DFT results

Compound; Symmetry; System; Functional; High-frequency dielectric constant used as input to AMSET
ordered Hg0.5Zn0.5Se; No. 33; temperature: 600, bands: hse06, carriers: electrons, doping: 19; perturbation theory (r2SCAN); 8.6
BaMg4SnSb2; No. 166; temperature: 900, bands: hse06, carriers: electrons, doping: 19; perturbation theory (r2SCAN); 10.7